Calculated properties

crystal  symmetry  case  method  result
Ta (tantalum metal)  No. 229  oxygen interstitial at a 71° mixed dislocation with Burgers vector b = 1/2⟨111⟩, 1/2⟨111⟩(110) slip system, dislocation line along ⟨111⟩, one defect every 8.5 Å along the dislocation  GGA-PBEsol  distance from O to its nearest atom (in the bulk) 2.02 Å; Löwdin charge of O (in the bulk) -0.49 e
SiC (silicon carbide)  No. 216  substitutional O on the C site at a perfect screw dislocation, Burgers vector 1/2⟨110⟩, line along ⟨110⟩, core structure: glide set, reconstructed with a double period, one defect per 12.3 Å of line  r²SCAN  distance from O to its nearest atom (at the core, charge +2) 1.75 Å; Löwdin charge of O (at the core, charge +2) -0.72 e; distance of its best site from the core's centre (charge +2) 0.6 Å; excess Voronoi volume of its best site in the clean core (charge +2) -5.6 %